## reaction Rh(acac)(cod)* → Rh(cyclo[CH2CH2CHCHCH2CHCHCH])(acac)* + H* on Rh(211) precovered with 7.9 NH per nm², 1.78 nm² cell, acac: acetylacetonate, cod: 1,5-cyclooctadiene
RPBE//rev-vdW-DF2 results
remark: the surface itself rearranges; the reactant is unbound in this method, so this means little
forward activation barrier from the adsorbed reactant: 1.69 eV

## surface reaction CH$_3$OH_ads → CH$_2$OH_ads + H_ads on Mo(321) with 2.7 × 10¹⁴ cm⁻² of preadsorbed CH$_2$CHCH$_2$, slab area 1.11 × 10⁻¹⁴ cm² per cell
optB88-vdW//rev-vdW-DF2 results
remark: the same calculation in rev-vdW-DF2 missed its lab check on clean surfaces' barriers; the layer rearranges into a higher form than its reference, and a lower one may exist
forward activation barrier from the adsorbed reactant: 0.84 eV
reverse barrier referenced to the products adsorbed separately: 1.29 eV
coverage-induced shift of the transition-state energy from its clean-surface value, both relative to the gas phase: 0.37 eV

## the reaction CH3CH2I* → CH3CHI* + H* on Ru(0001) precovered with 1.3 hfac per nm², 1.59 nm² cell, hfac: hexafluoroacetylacetonate
rev-vdW-DF2 results
remark: this method missed its lab check on clean surfaces' barriers; only an estimate, as no saddle converged; further bonds break past the saddle
forward activation barrier from the adsorbed reactant: 0.63 eV
reverse barrier referenced to the products adsorbed separately: 0.86 eV